Calculated properties

PBEsol run on MnZrF6 in R-3 (remark: without LO-TO splitting) finished: top zone-centre optical mode = 630 1/cm
GFN1-xTB (tight binding) run on Nb8Mn in I4/mmm finished: softest optical mode frequency at q = 0 (negative if unstable) = 62.83 1/cm
HISS run on MoAgCl6 in R-3, +2% strain along the [1-100] axis, no transverse cell relaxation finished: maximum site-projected spin moment = 0.805 μB
HSE06 run on PtCo4Ni3 in Pmm2 finished: ΔHf = -0.18 eV per atom
PBEsol run on PbGe2SSe2 in Imm2, at 2 GPa finished: atomic volume = 22.5 A^3/atom
r2SCAN run on AuAg4CuSn4 in Pm, under biaxial strain of +1% in the (100) plane, other dimensions fixed finished: DOS within ~0.2 eV of EF = 0.300 states/eV per atom
r2SCAN run on Y2Pt2Ga3 in C2/m, in the unit cell of Y2Ni2Ga3 finished: DOS within ~0.2 eV of EF = 0.594 states/eV per atom
r2SCAN run on MgCu2TiTe4 in I-42m finished: elastic modulus C33 = 65.40 GPa, elastic modulus C44 = 15.69 GPa, ν (Hill average) = 0.374, isotropic aggregate VP = 3.680 km s⁻¹, shear sound speed (polycrystalline) = 1.652 km s⁻¹, Debye characteristic temperature from elastic data = 181.1 K
PET-MAD-S 1.6+D3(BJ) (machine-learned potential) run on TiSn3SSe7 in P3m1 (remark: without LO-TO splitting) finished: top zone-centre optical mode = 332 1/cm
PBEsol run on NaH6PO6 in P212121, at 7.5 GPa finished: softest optical mode frequency at q = 0 (negative if unstable) = 76.29 1/cm, average high-frequency dielectric constant = 2.502, direction-averaged n(0) = 1.582; vs observed: NaH6PO6 (P212121) at ambient pressure: refractive index = 1.4629 (single value)
PBEsol run on X2-Y2SiO5 in C2/c, under biaxial strain of +2% in the (001) plane, other dimensions fixed (remark: doubtful) finished: harmonic average of the effective mass of holes over crystal directions = 1.899 m_0
PBEsol run on Na5CuN2 in I4/mmm finished: atomic volume = 22.9 A^3/atom
PBEsol run on MgV2O5 in Cmcm, P = 9 GPa finished: atomic volume = 11.7 A^3/atom
r2SCAN run on CrCo3 in Pm-3m finished: mass density = 9.332 g cm⁻³, average nearest-neighbour interatomic distance = 2.433 Å, cell parameter a = 3.440 Å, average nearest-neighbor distance at the 12-coordinate Co site = 2.433 Å
PBEsol run on HfVSb in I4/mmm finished: DOS within ~0.2 eV of EF = 0.555 states/eV per atom, arithmetic mean of the Voigt and Reuss shear moduli = 45.07 GPa, VRH-averaged elastic modulus E = 121.8 GPa, elastic modulus C11 = 157.2 GPa, elastic modulus C12 = 113.2 GPa, elastic modulus C13 = 114.5 GPa
LDA run on Pd5Cu in Cmmm finished: computed band gap Eg = 0.00 eV
r2SCAN+D4 run on AgBSe2 in C2/c finished: electron band mass = 0.43 m_0
PBEsol+DMFT run on NbRuCoAl9 in R3 finished: largest local d moment surviving at long times in the paramagnet = 0.755 μB, largest instantaneous d-shell magnetic moment = 1.752 μB, quasiparticle mass enhancement 1/Z = 1.798
r2SCAN run on Mn3Fe3PtPd in P4mm, in the unit cell of Mn3Fe3PtNi finished: average nearest-neighbour interatomic distance = 2.606 Å, average nearest-neighbor distance at the 12-coordinate Pd site = 2.685 Å
EV93 run on MgTiO3 in Cmcm finished: harmonic average of the effective mass of holes over crystal directions = 0.815 m_0
r2SCAN0 run on BeAg2GeO4 in I-4 finished: atomic volume = 11.6 A^3/atom
r2SCAN run on In2Sn5 in R-3m (remark: doubtful) finished: DOS within ~0.2 eV of EF = 0.423 states/eV per atom
PET-MAD-S 1.6 (machine-learned potential) run on Ti3TaIn2C2 in P3m1 finished: elastic modulus C44 = 84.31 GPa, ν (Hill average) = 0.218, isotropic aggregate VP = 5.485 km s⁻¹, shear sound speed (polycrystalline) = 3.294 km s⁻¹, Debye characteristic temperature from elastic data = 439.2 K
PBEsol run on YReNi4 in F-43m, in the unit cell of YMnNi4 finished: total magnetic moment per atom = 0.55 Bohr magnetons per atom